- orthorhombic Ca$_2$PdAu (Amm2): DFT (r2SCAN) E$_f$ -0.79 eV atom⁻¹
- cubic Cs$_2$RbAgF$_6$ (Fm$\bar{3}$m): r2SCANh E$_f$ -2.34 eV atom⁻¹
- CsNiBr3 (P63/mmc): r2SCAN+rVV10 E$_f$ -1.28 eV atom⁻¹
- trigonal FrLiMg$_2$Bi$_2$ (P$\bar{3}$m1): DFT (r2SCAN) E$_f$ -0.53 eV atom⁻¹